Calculated properties

formula, space group, case, functional, result, expt.
YH3, Pmmn, -, DD-r²SCANH, theoretical Eg^dir 1.937 eV, "YH3 (hexagonal, P-3c1): band gap 2.6 eV"
Co4Pd3Ni, Immm, -, PBEsol, magnetic moment per atom 1.11 Bohr magnetons per atom, -
WAs, Cmcm, -, AM05, DOS near EF (about ±0.4 eV) 0.553 states/eV per atom, -
Ga3N2As, "I-4m2, #119", -, HSE06, theoretical E_gap 0.00 eV, -
ScZr2Rh4Zn, R-3m, -1.5% biaxial strain in the (11-20) plane, PET-MAD-S 1.6 (machine-learned potential), volume 16.0 A^3/atom, -
ordered CuZn0.5Cd0.5GaS3, "P1, #1", under biaxial strain of -1.2% in the (001) plane, HSE06, first-shell Cd bond distance (max.) 2.574 Å; out-of-plane strain normal to (001) 0.801 %, -
Ag2Te2Se, C2/m, -, BEEF-vdW, DOS near EF (about ±0.2 eV) 0.598 states/eV per atom, -
ZnPo, P63mc, -, SG4, theoretical E_gap 0.00 eV, -
CdSnBi2, "Fm-3m, #225", -, HLE17, DOS near EF (about ±0.2 eV) 0.556 states/eV per atom; average electron speed at the Fermi level 8.651 10⁵ m/s, -
CaZn2O3, "Immm, #71", -, optB88-vdW, theoretical E_gap 1.35 eV, -
As4GeS8, "F-43m, #216", -, r²SCAN, hole effective mass (harmonic mean over directions) 0.662 m_0; median of the optical transition energies 3.774 eV, -
ordered Y2S0.5Se2.5, "C2/m, #12", -, PBEsol, volume 27.1 A^3/atom, -
Nb2Ni7, "C2/m, #12", +1.5% shear deformation between [100] and [010], MACE-MPA-0 (machine-learned potential), strain energy 0.860 meV per atom; shear stress component 1.485 GPa, -
ZnWN2, "P63mc, #186", -, MACE-MPA-0 (machine-learned potential), E_form -0.25 eV per atom, -
W2MoSi2, "P4/mbm, #127", -, HSE06, polycrystalline shear modulus in the Voigt-Reuss-Hill approximation 104.7 GPa; isotropic Young's modulus in the Voigt–Reuss–Hill (VRH) scheme 278.0 GPa; C11 362.6 GPa; C12 240.3 GPa; C13 213.4 GPa; C33 357.9 GPa, -
LiNbO3-type ZnTiO3, R3c, "+3.6% uniaxial strain along [0001], other dimensions held", PBEsol, strain energy 9.176 meV per atom; axial stress under uniaxial loading (tensile positive) 8.512 GPa, -